* Zn3SiSe (space group P3m1, trigonal): PBEsol E_form 0.04 eV per atom
* HfZrSn2Se8 (space group C2), -3% biaxial strain in the (010) plane, other dimensions held: PBEsol (remark: doubtful) directional harmonic mean hole mass ⟨1/m_h*⟩⁻¹ 0.568 m₀
* WMoO4 (space group P-6m2): vdW-DF2 electron effective mass m* 0.68 m₀
* tin disulfide, nanosheet: PW91 directional harmonic mean hole mass ⟨1/m_h*⟩⁻¹ 0.475 m₀
* MgZn2Te3 (magnesium zinc telluride) (space group Imm2, orthorhombic): mBJ directional harmonic mean hole mass ⟨1/m_h*⟩⁻¹ 0.376 m₀
* ordered Ga0.25Al0.75N (space group P3m1, trigonal), on the lattice of InAl3N4: PBE mean nearest-neighbor separation 1.969 Å, average distance from the Ga site to its 4 nearest neighbors 2.011 Å
* Li4Cu4PAs3 (space group Amm2, orthorhombic): PBEsol E_form -0.40 eV per atom
* SrAl2PbO6 (strontium aluminum lead oxide) (space group P4/mmm, tetragonal), on the lattice of BaAl2PbO6: PBE (remark: doubtful: the average over energy may be far from the value at the Fermi level itself, and can even change the other way) D(E) averaged from about 0.2 eV below to about 0.2 eV above E_F 0.738 states/eV per atom
* Fe-Pt-Ni compound Fe2Pt2Ni (space group I4mm, tetragonal): PET-OMat-S (machine-learned potential) average volume per atom 13.3 Å³ per atom
* Ca2Ti2MnO8 (calcium titanium manganese oxide) (space group C2/m, monoclinic), +1% biaxial strain in the (001) plane: PBEsol average volume per atom 11.9 Å³ per atom
* HgBeS2 (mercury beryllium sulfide) (space group P4/mmm, tetragonal): PET-OMAD-S (machine-learned potential) (remark: without LO-TO splitting) highest optical phonon frequency at Γ 351 cm^-1
* ordered Sn0.5Ge0.5S (space group Pmn21, orthorhombic): LDA directional harmonic mean hole mass ⟨1/m_h*⟩⁻¹ 0.302 m₀
* Mn-Fe-Co compound MnFe2Co (space group Cmmm, orthorhombic), +4.5% biaxial strain in the (100) plane: PBEsol total magnetic moment per atom 1.90 μB per atom
* AlGaAs2 (space group Pmc21): SevenNet-l3i5 (machine-learned potential) average volume per atom 23.8 Å³ per atom
* Ti-Ta-Ru-Co compound TiTaRuCo (space group Pmmm, orthorhombic), on the lattice of TiTaRuAl: r2SCAN total magnetic moment per atom 0.48 μB per atom
* CsAgH4SO5 (space group Cm, monoclinic): PBE ρ_calc 3.274 g/cm³, mean nearest-neighbor separation 1.475 Å, length of lattice vector a 12.73 Å, unit-cell edge length b 6.073 Å, c lattice constant 4.897 Å, conventional-cell β 107.0 degrees